HSE gives interstitial C near the interface of SiO2 on the polar faces of 4H-SiC (model 3) (4.9 Å into the amorphous SiO2 from interface 1, the Si face, (0001), of 4H-SiC against SiO2, bonded to 1 O + 1 Si at charge +2, bonded to 1 O + 2 Si at charge -1) (remark: one site in one model; includes a wider rearrangement of the stack; this method missed its lab check) an effective U for charge state 0 of 2.55 eV.
HSE gives an H interstitial near the HfO$_{2}$/GaAs(110) interface (1.7 Å into the amorphous HfO2 from interface 2, the lower (110) face of GaAs against HfO2, bonded to 1 O at charge +1, bonded to 1 Ga + 1 Hf at charge -1) (remark: one site in one model; the H stays a proton, with its electrons on the stack's own atoms; its depth differs with its charge; this method missed its lab check) an effective U for charge state 0 of -1.34 eV.
HISS gives a Si vacancy near the interface of HfO2 on Si(001) (4.6 Å into the Si from interface 2, the lower (001) face of Si against HfO2, at a site bonded to 4 Si) (remark: one site in one model; the same calculation in HSE06 missed its lab check) an effective U for charge state +1 of 0.23 eV.
HSE predicts that Zn on Al's site near the interface of amorphous Al2O3 on amorphous InGaZn4O7 (1.9 Å into the amorphous Al2O3 from interface 2, at a site bonded to 5 O) (remark: one site in one model; involves a charge at which the stack's own anions bond to each other; not converged with the cell's size; this method missed its lab check) has an effective U for charge state 0 of -0.76 eV.
HISS gives interstitial-type O defect near the boundary of a SiO$_{2}$ layer on Si$_{3}$N$_{4}$ (distance to interface 2 = 1.5 Å, in a-Si$_{3}$N$_{4}$, CN(Si) = 3 at q = +2, CN(Si) = 2 at q = -2) (remark: one site in one model; the defect moves or rebonds away from this site; its depth differs with its charge; the same calculation in HSE06 missed its lab check) an effective U for charge state -1 of -1.27 eV.
r²SCAN predicts that interstitial H near the interface of SiO2 on Si(001) (0.6 Å into the amorphous SiO2 from interface 1, bonded to 2 Si at charge +1, bonded to 1 Si at charge -1) (remark: one site in one model; its rebonding leaves an atom further out short of a bond; its depth differs with its charge; the same calculation in HSE06 missed its lab check) has an effective U for charge state 0 of 0.01 eV.
HISS gives oxygen at an interstitial site near the junction of orthorhombic-phase Hf$_{0.5}$Zr$_{0.5}$O$_{2}$(100) and amorphous Al$_{2}$O$_{3}$ (distance to interface 1 = 4.4 Å, in a-Al$_{2}$O$_{3}$, CN(Al) = 3 at q = 0, CN(Al) = 3 at q = -2) (remark: one site in one model; the defect moves or rebonds away from this site; not converged with the cell's size; a charge may be bound only by the small cell; its depth differs with its charge; the same calculation in HSE06 missed its lab check) an effective U for charge state -1 of -1.18 eV.
TASK predicts that nitrogen vacancy (V_N) in the vicinity of the Si$_{3}$N$_{4}$/GaN(1$\bar{1}$00) interface (within a-Si$_{3}$N$_{4}$, 1.3 Å beyond interface 2, first shell of 3 Si) (remark: one site in one model; not converged with the cell's size; the same calculation in HSE06 missed its lab check) has an effective U for charge state 0 of -0.69 eV.
HISS gives V_As close to the interface of Al$_{2}$O$_{3}$ and As-terminated In$_{0.5}$Ga$_{0.5}$As(001) (1.1 Å into the In0.5Ga0.5As from interface 1, the upper As-terminated (001) face of In0.5Ga0.5As against Al2O3, at a site bonded to 1 Al + 1 Ga + 1 In) (remark: one site in one model; not converged with the cell's size; the same calculation in HSE06 missed its lab check) an effective U for charge state +2 of -0.56 eV.
TASK gives an As vacancy near the interface of Al2O3 on As-terminated GaAs(001) (0.7 Å into the GaAs from interface 1, the upper As-terminated (001) face of GaAs against Al2O3, at a site bonded to 2 Al + 2 Ga) (remark: one site in one model; includes a wider rearrangement of the stack; the defect moves or rebonds away from this site; the same calculation in HSE06 missed its lab check) an effective U for charge state 0 of 0.66 eV.
r2SCAN+rVV10 gives a near-interfacial O_i defect in the a-HfO$_{2}$/single-layer MoS$_{2}$ heterostructure (0.2 Å into the monolayer MoS2 from interface 2, bonded to 1 Hf + 1 S at charge 0, bonded to 1 H + 2 Hf at charge -2) (remark: one site in one model; the defect moves or rebonds away from this site; its depth differs with its charge; the same calculation in HSE06 missed its lab check) an effective U for charge state -1 of -0.73 eV.
HSE gives Mo substituting for Al near the a-Al$_{2}$O$_{3}$/a-InGaZnO$_{4}$ interface (within a-Al$_{2}$O$_{3}$, 0.6 Å beyond interface 2, first shell of 4 O) (remark: one site in one model; includes a wider rearrangement of the stack; not converged with the cell's size; an unsure charge correction; this method missed its lab check) an effective U for charge state +2 of 0.31 eV.
HISS gives a near-interfacial O_i defect in the a-HfO$_{2}$/single-layer WSe$_{2}$ heterostructure (0.2 Å into the monolayer WSe2 from interface 1, bonded to 1 Hf + 1 Se at charge 0, bonded to 3 Hf at charge -2) (remark: one site in one model; the defect moves or rebonds away from this site; its depth differs with its charge; the same calculation in HSE06 missed its lab check) an effective U for charge state -1 of -2.52 eV.
HSE gives interstitial H near the SiO$_{2}$/GaN interfaces on both polar faces (1.5 Å into the amorphous SiO2 from interface 1, the Ga face, (0001), of GaN against SiO2, bonded to 1 O at charge +1, bonded to 1 Ga at charge -1) (remark: one site in one model; the H stays a proton, with its electrons on the stack's own atoms; this method missed its lab check) an effective U for charge state 0 of -0.86 eV.
HSE predicts that a germanium vacancy close to the Ge(001)/HfO$_{2}$ interface (in Ge, 7.5 Å from interface 1 (upper Ge(001) face in contact with HfO$_{2}$), site coordinated by 4 Ge) (remark: one site in one model; includes a wider rearrangement of the stack; a nearby site is lower; a lower state of another sort isn't counted; not converged with the cell's size; this method missed its lab check) has an effective U for charge state 0 of 0.55 eV.
r²SCAN predicts that a Ga vacancy near the interface of Si3N4 on the polar faces of Al0.25Ga0.75N (3.2 Å into the Al0.25Ga0.75N from interface 1, the metal face, (0001), of Al0.25Ga0.75N against Si3N4, at a site bonded to 4 N) (remark: one site in one model; the same calculation in HSE06 missed its lab check) has an effective U for charge state -1 of 0.32 eV and an effective U for charge state -2 of 0.46 eV.
TASK predicts that Ga substituting for Hf near the a-HfO$_{2}$/a-InGa$_{3}$Zn$_{2}$O$_{8}$ interface (within a-HfO$_{2}$, 5.8 Å beyond interface 2, first shell of 7 O) (remark: one site in one model; includes a wider rearrangement of the stack; involves a charge at which the stack's own anions bond to each other; the same calculation in HSE06 missed its lab check) has an effective U for charge state 0 of -1.35 eV.
HISS predicts that a vacant O site near the interface of orthorhombic-phase HfO$_{2}$(100) on amorphous Al$_{2}$O$_{3}$ (interface 2, 2.8 Å deep in orthorhombic HfO$_{2}$, Hf coordination 4) (remark: one site in one model; the same calculation in HSE06 missed its lab check) has an effective U for charge state 0 of 1.73 eV and an effective U for charge state -1 of 0.28 eV.
r²SCAN gives near-interfacial H_i defect in an a-HfO$_{2}$/a-SiO$_{2}$ stack (host a-HfO$_{2}$, depth from interface 1: 4.0 Å, bonded neighbors: 1 O at q = +2, 3 Hf at q = -1) (remark: one site in one model; the H stays a proton, with its electrons on the stack's own atoms; not converged with the cell's size; the same calculation in HSE06 missed its lab check) an effective U for charge state +1 of 5.30 eV.
r²SCAN predicts that N on O's site near the interface of Al2O3 on Al0.25Ga0.75N(0001) (4.7 Å into the amorphous Al2O3 from interface 1, the Ga face, (0001), of Al0.25Ga0.75N against Al2O3, at a site bonded to 3 Al) (remark: one site in one model; includes a wider rearrangement of the stack; the same calculation in HSE06 missed its lab check) has an effective U for charge state +1 of -0.94 eV and an effective U for charge state 0 of 0.96 eV.
TASK gives H interstitial in the interfacial region of Al$_{2}$O$_{3}$ on In-terminated (001) InP (0.3 Å into the InP from interface 2, the lower cation-terminated (001) face of InP against Al2O3, bonded to 1 O at charge +1, bonded to 1 O at charge -1) (remark: one site in one model; includes a wider rearrangement of the stack; the H stays a proton, with its electrons on the stack's own atoms; not converged with the cell's size; the same calculation in HSE06 missed its lab check) an effective U for charge state 0 of 0.24 eV.
DD-PBE0 gives interstitial O in amorphous In-Ga oxide (In:Ga = 1:1) (at a site where it rests at charge 0 as a peroxide ion, with O bonded to Ga at 1.94 Å, In at 2.27 Å, and O bonded to Ga at 1.89 Å, Ga at 2.07 Å) (remark: a learned potential made the glass; not checked against measurements, and a related check on crystals missed; a single hole may be bound too weakly; one site in one model) a correlation energy U of -0.96 eV.
HSE gives N substituting for O near the a-Al$_{2}$O$_{3}$/a-In$_{3}$GaZn$_{2}$O$_{8}$ interface (site in the amorphous In$_{3}$GaZn$_{2}$O$_{8}$ film, 6.9 Å off interface 1, bonds to 1 gallium, 1 indium and 2 zinc) (remark: one site in one model; includes a wider rearrangement of the stack; not converged with the cell's size; its depth differs with its charge; this method missed its lab check) an effective U for charge state +4 of -0.05 eV and an effective U for charge state +3 of 0.26 eV.
HSE predicts that interstitial O near the interface of Si4O5N2 on Si(001) (2.7 Å into the amorphous Si4O5N2 from interface 1, bonded to 1 N + 1 Si at charge 0, bonded to 2 Si at charge -2) (remark: one site in one model; not converged with the cell's size; this method missed its lab check) has an effective U for charge state -1 of 0.17 eV.
TASK gives In substituting for Hf near the a-HfO$_{2}$/a-InGaZn$_{4}$O$_{7}$ interface (within a-HfO$_{2}$, 2.6 Å beyond interface 1, first shell of 7 O) (remark: one site in one model; includes a wider rearrangement of the stack; involves a charge at which the stack's own anions bond to each other; the same calculation in HSE06 missed its lab check) an effective U for charge state 0 of -0.17 eV.
HSE predicts that interstitial H near the interface of amorphous Al2O3 on amorphous SiO2 (2.6 Å into the amorphous Al2O3 from interface 1, bonded to 1 O at charge +1, bonded to 2 Al at charge -1) (remark: one site in one model; includes a wider rearrangement of the stack; the H stays a proton, with its electrons on the stack's own atoms; its depth differs with its charge; this method missed its lab check) has an effective U for charge state 0 of -2.46 eV.
TASK predicts that a Ga vacancy near the interface of Al2SiO5 on GaN(0001) (6.1 Å into the GaN from interface 1, the Ga face, (0001), of GaN against Al2SiO5, at a site bonded to 4 N) (remark: one site in one model; the defect moves or rebonds away from this site; not converged with the cell's size; a broken-symmetry spin state; the same calculation in HSE06 missed its lab check) has an effective U for charge state +2 of 0.08 eV.
HISS gives interstitial H near the interface of amorphous Al2O3 on β-Ga2O3(-201) (4.2 Å into the amorphous Al2O3 from interface 2, bonded to 1 O at charge +1, bonded to 2 Al at charge -1) (remark: one site in one model; its depth differs with its charge; the same calculation in HSE06 missed its lab check) an effective U for charge state 0 of -3.07 eV.
r²SCAN gives interstitial O near the interface of Si2N2O on Si(001) (0.6 Å into the Si from interface 2, bonded to 2 Si at charge 0, bonded to 2 Si at charge -2) (remark: one site in one model; its rebonding leaves an atom further out short of a bond; the defect moves or rebonds away from this site; the same calculation in HSE06 missed its lab check) an effective U for charge state -1 of -4.15 eV.
HSE gives V_Ge near the interface of SiO$_{2}$ on a strain-relaxed Si$_{0.25}$Ge$_{0.75}$(001) substrate (depth in Si$_{0.25}$Ge$_{0.75}$ = 6.1 Å relative to interface 2, first-shell neighbours 3×Ge, 1×Si) (remark: one site in one model; a nearby site is lower; a lower state of another sort isn't counted; this method missed its lab check) an effective U for charge state -1 of 0.43 eV, an effective U for charge state -2 of 0.19 eV and an effective U for charge state -3 of 0.30 eV.
HISS gives an O interstitial near the Al$_{2}$O$_{3}$/GaN(0001) interface (3.8 Å into a-Al$_{2}$O$_{3}$, interface 1 = Ga-face (0001) GaN in contact with Al$_{2}$O$_{3}$, 2 Al + 1 O bonding in the 0 charge state, 3 Al bonding in the -2 charge state) (remark: one site in one model; the same calculation in HSE06 missed its lab check) an effective U for charge state -1 of -0.96 eV.
r²SCAN gives a Si vacancy near the interface of pseudomorphic Si on Si$_{0.75}$Ge$_{0.25}$(001) (depth 7.4 Å in Si (interface 1), site coordinated by 4 Si) (remark: one site in one model; the same calculation in HSE06 missed its lab check) an effective U for charge state +1 of 0.11 eV, an effective U for charge state 0 of 0.46 eV and an effective U for charge state -1 of 0.23 eV.